## Pb4SSe2Te (R3m), P = 3 GPa
HSE06 results
theoretical minimum direct band gap: 0.715 eV

## YAg5Sb (P4/mmm)
sX-LDA results
theoretical bandgap energy: 0.00 eV

## RbSc2Br7 (Cmmm)
HSE06 results
theoretical bandgap energy: 2.99 eV

## TlGaSSe (C2/m), uniaxial strain ε = +3% along [100]
rVV10 results
volume: 25.6 Å^3/atom

## AlB2N3 (P3m1), biaxially strained by +2% in the (11-20) plane
r2SCAN results
unit cell dimension a: 2.788 Å
c-axis length: 6.898 Å
ρ: 3.289 g cm⁻³
mean nearest-neighbour (NN) spacing: 1.609 Å
shortest B–neighbor distance in the first coordination shell: 1.545 Å
distance from boron to the furthest atom in its first coordination sphere: 1.735 Å

## LaHAt2 (P63/mmc)
r2SCAN+D3(BJ) results
hole effective mass (harmonic mean over directions): 1.544 m0

## TiNi2 (Cmcm), uniaxial strain ε = +2% along [010]
PBEsol results
lowest zone-centre optic mode frequency (negative when imaginary): 124.4 1/cm

## Au4CuAl (Cmmm)
rev-vdW-DF2 results
electronic density of states near the Fermi level (within about 0.2 eV): 0.316 states/eV per atom

## ZrNiSb (P63mc), at the lattice parameters of TiNiSb
r2SCAN results
ρλ figure of merit for c-axis transport: 10.52 10⁻¹⁶ Ω m²

## NiIn2S4 (C2/m)
r2SCAN+rVV10 results
VRH shear modulus G: 20.21 GPa
VRH-averaged elastic modulus E: 52.00 GPa
Γ-point frequency of the computational cell's topmost phonon branch: 404.3 1/cm
maximum local spin moment: 1.452 Bohr magnetons
Voigt-Reuss-Hill Poisson ratio ν_VRH: 0.287

## GeSi2 (P-3m1), at 2 GPa
MS1 results
theoretical minimum direct band gap: 1.974 eV

## SrCu (Cmcm)
PBEsol results
electronic density of states near the Fermi level (within about 0.2 eV): 0.551 states/eV per atom
average vF: 5.470 10⁵ m/s
orientationally averaged unscreened plasma frequency: 4.312 eV
direction-averaged ρλ: 16.05 10⁻¹⁶ Ω m²